compound & system & method & remark & result \\
\hline
V_O near the a-La2O3/a-SiO2 interface & 4.6 Å into the amorphous SiO2 from interface 2, at a site bonded to 2 Si & r²SCAN & one site in one model; one charge is only metastable; includes a wider rearrangement of the stack; not converged with the cell's size; the same calculation in HSE06 missed its lab check & defect level (+1/0) above E_V of a-La2O3 -0.62 eV \\
V_O near the a-La2O3/a-HfO2 interface & 0.5 Å into the amorphous La2O3 from interface 1, at a site bonded to 1 Hf + 3 La & r²SCAN & one site in one model; a lower structure may be missing; the same calculation in HSE06 missed its lab check & defect level (+2/+1) above E_V of a-La2O3 2.66 eV \\